First-principles data

Calculations on AsSb in P63/mmc with r2SCAN+rVV10 yield an energy of formation of 0.16 eV/atom.

With hybrid DFT (HSE06), we obtain for ordered CoSbSe₀.₂₅S₀.₇₅ in R3, rhombohedral an energy of formation of -0.36 eV/atom.

Calculations on Au₂ZnGeS₂Se₂ in Fmm2, orthorhombic with MS2 (remark: doubtful: it includes the strain energy of another functional's geometry) yield an energy of formation of -0.11 eV/atom.

Calculations on Pu₂Pt₂In in P4/mbm, tetragonal with DFT (LDA) (remark: not the ground state) yield an energy of formation of -0.75 eV/atom.

Calculations on LiLu₂RuO₆ in C2/m, monoclinic with DFT (r2SCAN) (remark: doubtful: it includes the strain energy of another functional's geometry) yield an energy of formation of -2.65 eV/atom.

Calculations on Zr₂PtIr₃Si₄ in P4̄m2, tetragonal with hybrid DFT (HSE06) yield an energy of formation of -1.09 eV/atom.

With vdW-DF2, we obtain for A15 Zr₃Au in Pm3̄n, cubic an energy of formation of -0.30 eV/atom.

With PET-OMat-S (machine-learned potential), we obtain for Ir7Pd2 in P-31m an energy of formation of 0.08 eV/atom.

Calculations on Cr₃Co in Pm3̄n, cubic with hybrid DFT (HSE06) (remark: doubtful: it includes the strain energy of another functional's geometry) yield an energy of formation of 0.96 eV/atom.

Calculations on Na₈Ba₂Bi₃Sb in Pm, monoclinic with DFT (r2SCAN) (remark: doubtful: it includes the strain energy of another functional's geometry) yield an energy of formation of -0.71 eV/atom.

With DFT-PBEsol, we obtain for KTlBa₂Br₆ in R3, rhombohedral an energy of formation of -1.93 eV/atom.

With SevenNet-l3i5 (machine-learned potential), we obtain for Cs2CdSnTeSe3 in Cmm2 an energy of formation of -0.80 eV/atom.

Calculations on TaRuCu2 in Pmmn with DFT-PBEsol yield an energy of formation of -0.07 eV/atom.

Calculations on Ti₃HfCN₃ in P4/mmm, tetragonal with PET-OMat-S (machine-learned potential) yield an energy of formation of -1.56 eV/atom.

Calculations on Cu2HgGeSe3Te in Amm2 with DFT (r2SCAN) yield an energy of formation of -0.25 eV/atom.

With DFT (r2SCAN), we obtain for ordered Cd₀.₂Hg₀.₈Se₀.₆S₀.₂Te₀.₂ in C222₁, orthorhombic an energy of formation of -0.33 eV/atom.

With DFT-PBEsol, we obtain for RePd₅Si in P4/mmm, tetragonal an energy of formation of -0.15 eV/atom.

Calculations on ordered Sn₀.₁₈₇₅Ge₀.₇₅Si₀.₀₆₂₅ in P3m1, trigonal with BLYP yield an energy of formation of 0.06 eV/atom.

With AM05, we obtain for Zn₅In₂Se₈ in I4̄m2, tetragonal (remark: doubtful: it includes the strain energy of another functional's geometry) an energy of formation of -0.58 eV/atom.

With DFT-PBEsol, we obtain for PdPtCoTe₆ in P312, trigonal an energy of formation of -0.35 eV/atom.

Calculations on DyFe₃Al₂ in P6/mmm, hexagonal with DFT-PBE yield an energy of formation of -0.27 eV/atom.

With PET-OMat-S (machine-learned potential), we obtain for CoNiCu₃ in Fmm2, orthorhombic (Fmm2 atomic arrangement) an energy of formation of 0.04 eV/atom.

Calculations on RhPt₈ in I4/mmm, tetragonal with BLYP (remark: doubtful: it includes the strain energy of another functional's geometry) yield an energy of formation of 0.09 eV/atom.

With DFT-PBEsol, we obtain for MnCo₄Ni₄ in I4/mmm, tetragonal an energy of formation of 0.02 eV/atom.

With DFT-PBEsol, we obtain for PtCo₃Ga₄ in R3, rhombohedral (ferromagnetic order) an energy of formation of -0.34 eV/atom.

With DFT-PBEsol, we obtain for YSc₂InN₄ in Pmmm, orthorhombic an energy of formation of -1.41 eV/atom.

Calculations on YIrSi₃ in I4mm, tetragonal with optB88-vdW (remark: doubtful: it includes the strain energy of another functional's geometry) yield an energy of formation of -0.73 eV/atom.

Calculations on AuCu₂Al in P4/mmm, tetragonal with hybrid DFT (HSE06) (remark: doubtful: it includes the strain energy of another functional's geometry) yield an energy of formation of -0.25 eV/atom.

With DFT-PBEsol, we obtain for In₃Ga₃AsN₅ in Pm, monoclinic an energy of formation of -0.10 eV/atom.

With hybrid DFT (HSE06), we obtain for HfTiAl in P6₃/mmc, hexagonal an energy of formation of -0.28 eV/atom.

With DFT-PBEsol, we obtain for WPd2NiGe2 in P-4m2 an energy of formation of -0.09 eV/atom.

With SevenNet-0 (machine-learned potential), we obtain for TaW3Se7Te in P3m1 (remark: doubtful: it includes the strain energy of another functional's geometry) an energy of formation of -0.60 eV/atom.